Crystal; Space group; System; Functional; Formation energy [eV]
intermetallic CuAuSn; No. 139; neutral vacancy on the Au sublattice (V(Au)), 30 atoms per supercell, pure elements as reference; DFT (PBEsol); 1.0
hafnium titanate; No. 7; neutral vacancy on the Hf sublattice (V(Hf)), 24 atoms per supercell, pure elements as reference; DFT (PBEsol); 16.4